Task: estimate the r²SCAN+D3(BJ) result for Ca$_{4}$O$_{4}$Br$_{3}$Cl (Cm, monoclinic).
Answer: mean bond length at the Cl site for 3-fold coordination 2.723 Å and mean bond length at the Br site for 3-fold coordination 2.860 Å

Q: What does MACE-MPA-0 (machine-learned potential) give for MoNi$_{3}$ (Pmmm, orthorhombic) (remark: without LO-TO splitting)?
A: The highest phonon wavenumber at q = 0 (without LO–TO splitting) is 214 cm^-1.

Q: What does DFT-PBEsol give for CaTi2O4-type MgAl$_{2}$O$_{4}$?
A: The total (electronic + ionic) dielectric constant is 14.7.
In experiments on MgAl2O4 (spinel, Fd-3m), the static permittivity is 8.18 (single crystal, at 1 MHz, two-terminal with edge corrections).

Task: estimate the PBEsol+U result for Zn$_{3}$S$_{2}$Se (R3m, rhombohedral) (+4.5% (0001) biaxial strain, out-of-plane dimension fixed).
Answer: E(ε) − E(0) 38.14 meV atom⁻¹ and direction-averaged in-plane stress σ$_{ip}$ (positive for tension) 6.429 GPa